First-principles data

| Formula | Space group | Method | Formation energy [eV per atom] |
|---|---|---|---|
| UCl3F | C2/m | r²SCAN+rVV10 | -2.6 |